Formula	Space group	Case	Functional	Sommerfeld coefficient γ in r2SCAN, with any correction for spin-orbit coupling [mJ/(mol K²)]
tetragonal NiAlSi	P4₂/mmc	spin-orbit: if heavy	r²SCAN with the coupling to phonons	2.15